| compound | symmetry | system | theory | remark | net magnetization [μB per atom] |
|---|---|---|---|---|---|
| Co4PtPdNi2 | Cmmm | at 10 GPa | MVS | - | 1.26 |
| tetragonal Zr3Cr2C2N3 | I4mm | - | revTPSS | - | 0.53 |
| tetragonal FePt6Cd | P4/mmm | - | GGA-PBEsol | - | 0.52 |
| tetragonal Mn2SnAl | P4/mmm | - | r²SCAN | doubtful: it relaxed to a cell whose proportions differ from the given one's by over 8% | 1.68 |
| tetragonal FePt6Au | I4/mmm | - | GGA-PBEsol | - | 0.00 |
| tetragonal UPdSb2 | P4/nmm | (001) biaxial strain, ε = +2% | r²SCAN | - | 0.00 |
| orthorhombic MnFe5PtCo | Amm2 | at p = 2.5 GPa | WC | - | 2.16 |
| trigonal CsNiRhCl6 | P-31m | +1.5% shear, axes [11-20] and [1-100] | GGA-PBEsol | - | 0.19 |